DFT results

1. In3AlP2As2 (space group Cm): PBEsol volume 25 Å3/atom
2. AlInGaBAs4 (space group #6), 1.5 GPa: HSE06 maximum distance from Ga to its first-shell neighbors 2.515 Å, ΔV/V0 -1.843 %
3. Ga4Al2As3P3 (space group #156): PBEsol bulk modulus K 77 GPa
4. BaAu2PbTe4 (space group I222): PBEsol (remark: doubtful: it relaxed to a cell whose proportions differ from the given one's by over 8%) volume 32 Å3/atom
5. Hg2Ge2P3As (space group #5): PET-OMat-S (machine-learned potential) lowest q = 0 optical phonon frequency ν_opt (minus sign if imaginary) 33.45 cm^-1
6. Hf3In2Al (space group #123): HSE06 volume 21 Å3/atom
7. Fe2Co (space group #164), -3% equibiaxial strain in (0001): EAM (force field) (remark: without LO-TO splitting) highest optical phonon frequency at Γ 335 cm^-1
8. AlTe (space group #160), 2 GPa: PET-MAD-S 1.6+D3(BJ) (machine-learned potential) volume 29 Å3/atom
9. NbW2S4 (space group #12): PBEsol (remark: without LO-TO splitting) highest optical phonon frequency at Γ 400 cm^-1
10. Zn3Al2S5Se (space group #146), -1.5% biaxial (0001) strain at constant perpendicular cell length: r2SCAN+D3(BJ) mean high-frequency relative permittivity 5.142, long-wavelength index of refraction (isotropic average) 2.268, extraordinary minus ordinary refractive index 0.027
11. Cd3SeSTe (space group C2221): PBEsol hole conductivity effective mass (directional harmonic mean) 0.153 m_0, GH 15.27 GPa, Young's modulus (Voigt–Reuss–Hill average) 41.60 GPa, ω_max(Γ) of the simulation cell 263.9 cm^-1, enthalpy of mixing ΔH_mix from the I-4m2 end members Cd3Se2Te and Cd3S2Te 0.364 meV atom⁻¹, Hill-averaged Poisson ratio 0.363
12. Pb5Se4Te (space group #166), -1% equibiaxial strain in (0001): SevenNet-0 (machine-learned potential) volume 31 Å3/atom
13. Ba4PI4Br (space group #12), -0.8% equibiaxial strain in (100): r2SCAN unit-cell parameter a 21.48 Å, b-axis length 4.805 Å, unit cell dimension c 9.200 Å, crystallographic density Dx 4.224 g/cm3, nearest-neighbor distance averaged over all atoms 3.340 Å, smallest first-neighbour distance of iodine 3.399 Å
14. Pb3CdSe3Te (space group R3m): optB88-vdW lowest q = 0 optical phonon frequency ν_opt (minus sign if imaginary) 22.16 cm^-1
15. 3R-TaSe2, 6 GPa: rVV10 mean density of states in a window of roughly ±0.2 eV centred on EF 0.801 states/eV per atom, average electron speed at the Fermi level 2.810 10⁵ m/s
16. Mg3Sc3Au2 (space group #189), same cell size and shape as Mg3Sc3Rh2: r2SCAN+rVV10 mean density of states in a window of roughly ±0.2 eV centred on EF 0.721 states/eV per atom